AlP (aluminum monophosphide) (F-43m), sheared along [11-2] on (111), cell otherwise free to relax / DFT-r2SCAN / linear-elastic shear modulus 42 GPa
TiSi2 (titanium disilicide) (Cmcm), C49, axes ordered a < c < b, (010)[100] shear, other stress components relaxed / DFT-r2SCAN / linear-elastic shear modulus 120 GPa
ZrC (Fm-3m), in shear on (111) along [11-2], other stresses relaxed / DFT-r2SCAN / linear-elastic shear modulus 174 GPa
SiC (carborundum) (P6_3mc), WZ, (0001)[2-1-10] shear loading, other σij = 0 / DFT-r2SCAN / linear-elastic shear modulus 166 GPa